First-principles data

| Formula | Space group | System | measured | Functional | Remark | Result |
|---|---|---|---|---|---|---|
| ZnMgO₂ | P4/mmm | - | Mg0.5Zn0.5O (alloy): band gap = 4.5 eV (film, metastable solid solution) | evGW0@r2SCAN | - | computed Eg 4.09 eV |
| CaIrO3-type MgSiO₃ | - | -1% uniaxial strain along [010] | unstrained MgSiO3 (phase not stated): refractive index = 1.65 (at 589 nm) | HSE06+BSE | - | n(589 nm) with excitonic effects 1.855 |
| In₂Ca₃As₄ | C2/m | - | - | PET-OMat-S (machine-learned potential) | - | cell volume per atom 28.7 Å3/atom |
| Ti₃HfN₂ | Amm2 | - | - | PBEsol | - | formation energy from the elements -1.42 eV/atom |
| AgCuAu₆Sc₄ | I4mm | - | - | MACE-MPA-0 (machine-learned potential) | - | formation energy from the elements -0.70 eV/atom |
| AlYO₃ | Imma | -3% uniaxial strain along [100], other dimensions held | - | PBEsol | - | strain-induced change in total energy 11.51 meV/atom; uniaxial stress (tension positive) -12.64 GPa |
| Sn₂Zn₂CaBa | P3̄m1 | - | - | r2SCAN | without LO-TO splitting | highest optical phonon frequency at Γ 187 cm^-1 |
| Cd₄MgTe₅ | R3m | +0.75% uniaxial strain along [1-100] | - | PBEsol | - | cell volume per atom 34.1 Å3/atom |
| Zr₃Mg | I4/mmm | - | - | PBEsol | - | electron-phonon resistivity at 300 K 51.1 uOhm cm |
| Sc2Se3 | C2/m | - | - | HSE06 | - | cell volume per atom 24.3 Å3/atom |
| Mg2Cd3S3Te2 | R3m | -0.8% uniaxial strain along [11-20] | - | HSE06 | - | ⟨ε⊥⟩ 0.260 % |
| HfNb3N4 | Pmmm | - | - | PBEsol | - | incompressibility 322 GPa |